Calculations on NaLiLu2(NO3)8 (#1) with G₀W₀@r2SCAN yield a least direct gap by G0W0 from r2SCAN of 7.45 eV and an excess of the least direct gap over the band gap by G0W0 from r2SCAN of 0.00 eV.
Calculations on MnSnVO6 (#14) with r2SCAN+U (remark: the magnetic order is undecided) yield a net moment of 0.44 μB/atom.
Calculations on a MnTc3O8(221) slab (#3) with DFT (r2SCAN) (remark: may be polar) yield a surface energy of 1.39 J/m2.
Calculations on a WMn5Al2(113) slab (#123) with DFT (r2SCAN) yield a surface energy of 1.92 J/m2.
With DFT (r2SCAN), we obtain for BaSr2Fe4Ru2Ge6 (I4/mmm) a bulk modulus of 63 GPa.
Calculations on MoMnRu6 (#187) with DFT (r2SCAN) yield a shear modulus of 150 GPa and a Young's modulus of 381 GPa.
With DFT (r2SCAN), we obtain for AlHf2O3 (#63) a volume of 15.1 Å³/atom.
With PET-OMat, harmonic, on a structure that the potential relaxed and DFT didn't, we obtain for Fe2PdSn (#156) a lowest optical phonon at Γ (negative if imaginary) by a learned potential of 18 cm⁻¹, a highest phonon at Γ without the LO shift by a learned potential of 289 cm⁻¹, a lowest phonon among the waves that double the cell (negative if imaginary) by a learned potential of -20 cm⁻¹, a most imaginary phonon (negative, or 0 if there is none) by a learned potential of -20 cm⁻¹ and a top of the phonon spectrum by a learned potential of 296 cm⁻¹.
Calculations on CoRh3O6 (Pc) with r2SCAN+U yield a largest atomic moment of 2.48 μB, a magnetisation of 0.23 T, a size of the spin polarisation at Fermi level of 99 % and a lead of parallel spins over the best other order of 27 meV per magnetic atom.
With DFT (r2SCAN), we obtain for Sr4S3 (P-3m1) a density of 3.33 g/cm³, an energy above competing phases of 70 meV/atom, a cohesive energy of 4.33 eV/atom and a states at Fermi level of 0.30 per eV per atom.
With DFT (r2SCAN), we obtain for Mn3GeC (#63) a density of 7.01 g/cm³, an energy above competing phases of -18 meV/atom, a cohesive energy of 4.39 eV/atom and a states at Fermi level of 0.37 per eV per atom.
With hybrid DFT (HSE06), we obtain for rhombohedral LaAlO3 (R-3c) a theoretical least direct gap of 5.52 eV, a density of 6.55 g/cm³ and an energy above competing phases of -44 meV/atom. Measurements on LaAlO3 (R-3c) find a band gap of 5.6 eV (perovskite) and a density of 6.51 g/cm³ (rhombohedral perovskite).